| formula | case | theory | remark | IR band strength gained per cell, quoted for a single line with the same peak height [km/mol] |
|---|---|---|---|---|
| α-quartz SiO2(0001) surface with 9.7 geminal silanols/nm² | gain peak (mostly the O-H stretch of hydrogen-bonded OH bonded to Hf and Si) in the infrared difference spectrum (after less before, reacting groups only, field normal to the surface, 20 cm-1 line width) of the step O-H* + HfCl4 → O-HfCl3* + HCl, computational cell 1.4 nm² in area | r2SCAN+rVV10 | not checked against measurements; the product may have lower forms | 18 |